Computed values

* the gas-phase ion-pair formation e⁻ + AsF3 → AsF2⁺ + F⁻ + e⁻: CCSD(T)//ωB97X-D3(BJ) (remark: not checked against measurements) thermochemical reaction threshold ΔE(0 K) 10.72 eV
* gaseous tris(dimethylamido)indium (In(NMe2)3), In atom (bonded to 3 N), single molecule in vacuum: RPBE ΔSCF on r2SCAN+rVV10 geometries (remark: its lab check passed, but lacked some of these elements; its calibration, in a metal, may not carry over) In 3d5/2 CEBE (vs. vacuum, calibrated to one measured line) 450.01 eV
* gas-phase dissociative ionization e⁻ + SnMe(OMe)2 → Sn(OMe)2 + CH3⁺ + 2 e⁻: r2SCAN-D4//ωB97X-D3(BJ) (remark: not checked against measurements) thermochemical reaction threshold ΔE(0 K) 10.89 eV
* OH⁺ + GaO + 2e⁻ fragmentation channel of gas-phase GaO(OH) under electron impact: r2SCAN-D4//ωB97X-D3(BJ) (remark: not checked against measurements) thermochemical reaction threshold ΔE(0 K) 16.64 eV
* α-PbO2-type TiO2 with 1 Bi for Ti and 1 F for O in 8 formula units, lowest arrangement found, stress-free, space group P1: r2SCAN+rVV10 (remark: not checked against measurements; the α-PbO2-type cell is partly reconstructed; the α-PbO2-type cell's phonons weren't tested) smallest unit cell dimension 4.679 angstrom, intermediate unit-cell length 4.992 angstrom, longest lattice parameter 5.595 angstrom, volume per formula unit 32.66 Å³, maximum ionic displacement relative to the ideal sites 0.49 angstrom
* gas-phase dissociative electron attachment e⁻ + Rh(allyl)(CO) → Rh(allyl)⁻ + CO: CCSD(T)//ωB97X-D3(BJ) (remark: not checked against measurements) thermochemical reaction threshold ΔE(0 K) 1.61 eV
* the reactant complex of the gas-phase reaction Si(CH3)3(N(CH3)2) + Si(NH2)(OSiH3)3 → Si(CH3)3(NHSi(OSiH3)3) + HN(CH3)2, singlet; second reactant: a molecular model of an amino group on oxide; surface modeled: silicon oxynitride: ωB97X-D3(BJ) ΔS(298 K, 1 bar) relative to separated reactants -202.5 J/(mol K), Hirshfeld group charge Q of the atoms originating from the first reactant 0.08 e
* bilayer of α-In2Se3-type In2S3 (fourfold side down) midway between AbBcA BaAcB and AbBcA CbBaC stacking, stacking listed bottom to top, anions in uppercase: optB86b-vdW (remark: not checked against measurements; rough, as the gap is nearly or fully closed; a layer's own planes slip at some shifts, so it may keep its form only by symmetry; sensitive to the choice of valence shells) energy relative to AbBcA BaAcB stacking 21.34 meV per unit cell, perpendicular distance between facing atomic planes of neighbouring layers 3.058 angstrom